First-principles data

With rev-vdW-DF2, we obtain for CrMoTe4 in P-6m2 a density of states N(E) averaged over approximately EF ± 0.4 eV of 0.395 states/eV per atom, a spin polarization near the Fermi level of 41.19 % and a maximum spin magnetic moment on a single atom of 2.308 μ_B.
With PET-MAD-S 1.6 (machine-learned potential), we obtain for a (110)-oriented Sn4PbSeTe4 surface in I4mm (d_slab = 9.6 Å) a surface energy per unit area of 0.2 J/m2.
Calculations on nickel at the silver position (NiAg) in Sc2AgNaTe2Se2 in P4/mmm (1 in every 4 substituted) with PET-OMat-S (machine-learned potential) yield a ΔE_sub of 0.2 eV.
With PBEsol, we obtain for a (11-20)-oriented hexagonal molybdenum phosphide surface (d_slab = 9.6 Å) a density of states N(E) averaged over approximately EF ± 0.2 eV of 0.906 states/eV per atom.
With PBE, we obtain for a (110)-oriented cubic gallium arsenide surface (d_slab = 4.1 Å) a surface energy per unit area of 0.4 J/m2. Experimentally, it has a surface energy of 0.86 J/m² (zinc-blende, (110) face).
Calculations on Hf4C3N in R-3m with PBEsol yield a unit cell dimension a of 3.246 Å, a unit-cell edge length c of 31.72 Å, a ρ of 13.15 g/cc, a nearest-neighbor distance averaged over all atoms of 2.270 Å and a smallest interatomic separation of 2.247 Å.
With PBE, we obtain for PtRb2Cl3Br3 in R3m an elastic stiffness coefficient c44 of 4.93 GPa.
With PBE, we obtain for tantalum at the titanium position (TaTi) in PtTiSi2 in Pmn21 (doped with 12.5% tantalum) a unit cell dimension a of 3.562 Å, a length of lattice vector b of 5.534 Å, a unit-cell edge length c of 6.328 Å, an average distance from the impurity site to the 10 nearest atoms of 2.743 Å and a volume change per atom of 0.443 %.
With PBEsol, we obtain for zinc at the indium position (ZnIn) in InGa2Sb3 in P3m1 (1 in every 4 substituted) a unit cell dimension a of 4.373 Å, a unit-cell edge length c of 10.80 Å, an average distance from the impurity site to the 4 nearest atoms of 2.596 Å and a volume change per atom of -2.701 %.
Calculations on CsAlO2 in Fd-3m with r2SCAN (remark: doubtful: it includes the strain energy of another functional's geometry) yield a formation energy from the elements of -2.7 eV/atom.
Calculations on a two-dimensional (2D) nanosheet of ScSbSe2Te in R3m (1 monolayer) with PBE+D3(BJ) yield a formation energy from the elements of -0.8 eV/atom.
Calculations on SnSiO4 in Fmmm with PBE yield a theoretical Eg of 2.4 eV.